When In3Te4 (R-3m) (orbitals: In Te) is calculated with r2SCAN+rVV10, the share of In s in the states at a free layer's Fermi level is 32 %, the share of In p in the states at a free layer's Fermi level is 22 %, the share of Te s in the states at a free layer's Fermi level is 2 % and the share of Te p in the states at a free layer's Fermi level is 41 %.